{"formula": "half-Heusler LuAuPb", "xc": "r2SCAN", "nearest-neighbour Au–Pb distance [Å]": 2.90, "nearest-neighbour Lu–Au distance [Å]": 2.90}
{"formula": "C₁₃H₁₄N₂O₄", "sg": "P2₁, monoclinic", "xc": "r²SCAN+rVV10", "nearest-neighbour H–O distance [Å]": 0.99, "nearest-neighbour H–N distance [Å]": 1.02, "nearest-neighbour C–H distance [Å]": 1.08, "nearest-neighbour C–O distance [Å]": 1.23, "nearest-neighbour C–N distance [Å]": 1.35, "closest C–C contact distance [Å]": 1.38}
{"formula": "Bi₂GeO₅", "sg": "Cm, monoclinic", "xc": "r2SCAN", "nearest-neighbour Ge–O distance [Å]": 1.74, "nearest-neighbour Bi–O distance [Å]": 2.15}
{"formula": "K3AgS2", "sg": "R-3c", "xc": "r²SCAN+rVV10", "nearest-neighbour Ag–S distance [Å]": 2.34, "nearest-neighbour K–S distance [Å]": 3.18}
{"formula": "V₄Rh₅", "sg": "I4/mmm, tetragonal", "xc": "r2SCAN", "nearest-neighbour V–Rh distance [Å]": 2.58}
{"formula": "Sr₂NpO₅", "sg": "C2/c, monoclinic", "xc": "r²SCAN+U", "nearest-neighbour Np–O distance [Å]": 1.96, "nearest-neighbour Sr–O distance [Å]": 2.45}
{"formula": "K₃Ag₂HP₄O₁₄", "sg": "P-1, triclinic", "xc": "r2SCAN", "nearest-neighbour H–O distance [Å]": 1.20, "nearest-neighbour P–O distance [Å]": 1.50, "nearest-neighbour Ag–O distance [Å]": 2.13, "nearest-neighbour K–O distance [Å]": 2.73}
{"formula": "ZrCoGe₃", "sg": "Cmmm, orthorhombic", "xc": "r2SCAN", "nearest-neighbour Co–Ge distance [Å]": 2.19, "nearest-neighbour Zr–Ge distance [Å]": 2.96}